DFT results

bare Ir(111), surface Ir atom (bonded to 9 Ir, and to As of the adsorbate; 0.1 Å above the adsorbate-free surface's top heavy atom) beside intact adsorbed AsH3, coverage 0.98 per nm² / r²SCAN on r²SCAN+rVV10 geometries (remark: at best metastable, as a reacted form is lower) / ground-state q_Bader(Ir) -0.15 e / q_Bader(Ir) with the core hole (hole charge included) -0.29 e